Compound  Symmetry  Case  Theory  Remark  Result
TiRuSi  Pnma  neutral titanium vacancy defect (VTi), 24-atom cell, μ_i = μ_i(pure element)  rMS-RPBEl  doubtful: it includes the strain energy of another functional's geometry  defect formation enthalpy ΔH_f 4.26 eV
HfPtGe  P-62m  -  r²SCAN+SOC  -  calculated VBM–CBM gap 0.00 eV
Ba3Ir4Ge16  Fmmm  -  PBEsol  -  electronic density of states near the Fermi level (within about 0.4 eV) 0.443 states/eV per atom
NbTi5O12  C2/m  neutral oxygen vacancy defect (VO) (site 1 of 5), supercell size: 36 atoms  r2SCAN  -  mean outward displacement of first-shell atoms from the defect site 0.367 Å; maximum atomic displacement in the host lattice 0.420 Å
ZrMoO4  I41/amd  (110) facet, film thickness 3.5 Å  HISS  -  calculated VBM–CBM gap 2.95 eV
Sc3Au2CuZn3  P31m  neutral gold vacancy defect (VAu), supercell size: 27 atoms  r2SCAN  -  electronic density of states near the Fermi level (within about 0.4 eV) 0.622 states/eV per atom
WRu5Al4  P4/mmm  (101) facet, film thickness 11.7 Å  HSE06  -  electronic density of states near the Fermi level (within about 0.2 eV) 0.397 states/eV per atom
TiNb  Pm-3m  (110) facet, film thickness 13.7 Å  LDA  -  work function 4.18 eV
Co2PtNi2  -  thin (10-11)-oriented layer, slab thickness of about 9 Å, indexed in the ordered cell, Co atoms nearest the surface replaced with Pd  PBEsol  -  electronic density of states near the Fermi level (within about 0.2 eV) 1.315 states/eV per atom; spin polarisation near the Fermi level -61.72 %; maximum local spin moment 1.885 μB
RuPt2Ni2Al5  P4mm  tin atom occupying an aluminum lattice site (SnAl) (site 2 of 5), dopant: Sn, 10%  r2SCAN  -  lattice constant a 3.031 Å; c lattice constant 14.70 Å; doped-site bond distance d_avg, averaged over the 14 nearest neighbours 2.856 Å; change in cell volume per atom 2.917 %
InGa3AlP5  Cm  (010) surface, 7.8 Å film  r²SCAN+D4  -  surface energy σ 0.99 J/m2
Ti3InN  Cmmm  boron atom occupying a nitrogen lattice site (BN), substituted fraction x = 1/6  vdW-DF2  -  electronic density of states near the Fermi level (within about 0.4 eV) 0.721 states/eV per atom
Pt2ZnSi2  C2/m  (110) facet, film thickness 8.2 Å  r2SCAN  -  electronic density of states near the Fermi level (within about 0.2 eV) 0.253 states/eV per atom
hexagonal Ti3Sn  -  gold atom occupying a tin lattice site (AuSn), substituted fraction x = 1/6  r²SCAN+SOC  -  substitutional energy 0.26 eV
CmPd3  Pm-3m  -  PBEsol  not the ground state  net magnetic moment μ 1.74 μB per atom
CuSn2  Pnma  (100) facet, film thickness 5.3 Å  HSE06  doubtful  work function 4.18 eV
Zr3SSe4Te  P3m1  phosphorus atom occupying a sulfur lattice site (PS), substituted fraction x = 1/4  vdW-DF2  doubtful: it includes the strain energy of another functional's geometry  substitutional energy 1.89 eV
Tb2O2Te  I4/mmm  (101) facet, film thickness 3.7 Å  HSE03  doubtful: this k-mesh is coarse for a metal  E_vac − E_VBM 3.72 eV
HfZrAg  P4/nmm  (100) facet, film thickness 7.7 Å  PBEsol  -  surface energy σ 1.83 J/m2
Co2NiCu  R3m  -  HSE06  -  net magnetic moment μ 1.15 μB per atom
Ba5Bi2O2  C2/m  -  r2SCAN  -  formation energy per atom -1.86 eV atom⁻¹
Pd5SnSe2  I4/mmm  sheet, 1 layer  rVV10  -  work function 4.96 eV
RuAl8  I4/mmm  (100) facet, film thickness 12.6 Å  r2SCAN  -  work function 3.95 eV
Na3CrO4  I-42m  (100) surface, 12.5 Å film  PBEsol+DMFT  doubtful: the result may have an error that comes from the set-up or the analysis  mass enhancement m*/m 4.496